DFT results

1. Ti2RuIr in Fm-3m: a calculation of the electrons' pair interaction (RPA screening on LDA's bands) Coulomb parameter μ 0.42